Simulation summary

Task: estimate the r2SCAN result for Mn₂MoGa (space group I4/mmm, tetragonal).
Answer: formation energy per atom -0.08 eV/atom

Q: What does an independent-particle absorption spectrum (r²SCAN, shifted to HSE06's gap) give for NaLi₂Zn₃P₃ (space group R3m, rhombohedral) (gap: HSE06, wavelength: 589, thickness: 500)?
A: The calculated optical absorption edge minus bandgap is 0.19 eV, the polarization-dependent absorption edge shift is 0.12 eV, the abs. coeff. (589 nm) is 0.74 per μm and the theoretical maximum solar cell efficiency for a film 500 nm thick is 17.4 %.

Q: What does r2SCAN give for FeNiSi (space group Pnma, orthorhombic)?
A: The modulus of elasticity in shear is 86 GPa and the Young's modulus is 220 GPa.

Task: estimate the r2SCAN result for beta-CrPO₄.
Answer: formation energy per atom -2.42 eV/atom

Task: estimate the r2SCAN result for Ca3Mn2B10 (space group P2/m).
Answer: highest magnetic moment on any atom 2.45 μB, saturation magnetization 0.00 T, abs(P(E_F)) 0.0 % and ferromagnetic stabilization energy relative to the lowest competing magnetic order -52 meV per magnetic atom

Q: What does r2SCAN give for Li₈O(BO₃)₂ (space group P1̄, triclinic)?
A: The ΔE vs. competing phases is 26 meV per atom.

Q: What does r²SCAN+rVV10 give for RbPbCl₃ (space group Pnma, orthorhombic)?
A: The ρ_calc is 4.09 g cm⁻³, the ΔE vs. competing phases is 27 meV per atom and the cohesive energy E_c is 3.37 eV/atom.

Task: estimate the r²SCAN+U result for VP₂O₇ (space group Cc, monoclinic).
Answer: highest magnetic moment on any atom 0.80 μB, saturation magnetization 0.10 T and ferromagnetic stabilization energy relative to the lowest competing magnetic order 1 meV per magnetic atom

Task: estimate the r2SCAN result for BaCd (space group Pm3̄m, cubic).
Answer: average volume per atom 38.1 A^3/atom

Q: What does r2SCAN give for CaMn2N2 (space group I-4m2)?
A: The formation energy per atom is -0.80 eV/atom.

Q: What does r2SCAN give for K₂FeF₄ (space group I4/mmm, tetragonal)?
A: The highest magnetic moment on any atom is 3.39 μB, the saturation magnetization is 0.00 T and the ferromagnetic stabilization energy relative to the lowest competing magnetic order is -47 meV per magnetic atom.

Task: estimate the r2SCAN result for Sc₂AlSi₂ (space group C2/c, monoclinic).
Answer: formation energy per atom -0.71 eV/atom